Compound	Space group	System	Functional	Remark	Specific surface energy [J/m2]
rhombohedral RuNi2Cu2 (10-11)	R-3m	4.4 Å film	r²SCAN	-	2.35
Zr2VCo3	P63/mmc	(10-10) surface, 8.7 Å film	SevenNet-l3i5 (machine-learned potential)	-	1.88
rhombohedral ordered Mg0.2Zn0.8S0.8Te0.2 (11-20)	R3m	7.9 Å film	PBEsol	-	0.37
Ba2Pt6GeAs	R-3m	(11-20) surface, 10.0 Å film	HISS	doubtful: it includes the strain energy of another functional's geometry	0.90
orthorhombic Al2VO5 (001)	Cmcm	14.3 Å film	vdW-DF-cx	doubtful: it includes the strain energy of another functional's geometry	1.45
monoclinic Co2PtNi3Al6 (100)	P2/m	12.2 Å film	AM05	doubtful: it includes the strain energy of another functional's geometry	2.13
Al2WO6	P-31m	(11-20) surface, 9.5 Å film	PBEsol	-	1.44
trigonal ordered Ga0.25Al0.75P0.75As0.25 (11-20)	P3m1	9.7 Å film	PBEsol	-	0.81